Calculated properties

OH-terminated amorphous SiO2 (4.1 OH nm⁻²), reaction O-[C8H11O2Si]* + Ru(EtCp)2 → O-Ru(EtCp)* + [C8H11O2Si]EtCp (Ru(EtCp)2 = bis(ethylcyclopentadienyl)ruthenium) at a full inhibitor layer of trimethoxy(phenyl)silane (bound by SiPh(OMe)3 + H* → SiC8H11O2* + CH4O; 2.1 per nm²), 1.45 nm² supercell, gas pressure 10 Pa; transition-state theory on optB88-vdW//r²SCAN+rVV10 (remark: not checked against measurements; a higher saddle may lie on the way; from a constrained structure, not a true saddle; one patch of a glass that a learned potential made; the slab has a lower form; with estimated vibrations); log10[k(250 °C)/s⁻¹] for the adsorbed precursor state reacting -25.5
β-Si3N4(0001) surface with OH and NH densities of 6.0 and 6.0 nm⁻², respectively, reaction O-H* + Hf(MeCp)2Me2 → O-Hf(MeCp)Me2* + MeCpH (Hf(MeCp)2Me2 = dimethylbis(methylcyclopentadienyl)hafnium), 1.50 nm² supercell, gas pressure 10 Pa; transition-state theory on optB88-vdW//r²SCAN+rVV10 (remark: r2SCAN+rVV10 missed its lab check on sticking probabilities; a lower path may exist; the slab has a lower form; with estimated vibrations); log10[k(250 °C)/s⁻¹] for the adsorbed precursor state reacting -2.2